DFT results

TaSbO5 in I4mm by DFT-PBE (remark: doubtful: it includes the strain energy of another functional's geometry) → ΔE_f -1.87 eV atom⁻¹